Calculated properties

α-cristobalite SiO2(101) with 4.9 single silanols per nm², C atom (in C9H23HfN2O; bonded to 3 H and N; 3.0 Å above the adsorbate-free surface's top heavy atom) of the adsorbed product of the step O-Hf(NEtMe)3* + iPrOH → O-Hf(NEtMe)2(OiPr)* + HNEtMe (earlier: Hf(NEtMe)4 binds at O-H and loses NEtMe as HNEtMe), coverage 0.61 per nm²
functional: r2SCAN ΔSCF on r2SCAN+rVV10 geometries
remark: not checked against measurements; the product may have lower forms
core-level C 1s binding-energy shift (relative to C bonded to 3 H and N in gaseous Hf(NEtMe)4): 0.27 eV
initial-state part of the C 1s shift (relative to C bonded to 3 H and N in gaseous Hf(NEtMe)4): 0.69 eV
final-state (screening) part of the C 1s shift (relative to C bonded to 3 H and N in gaseous Hf(NEtMe)4): -0.42 eV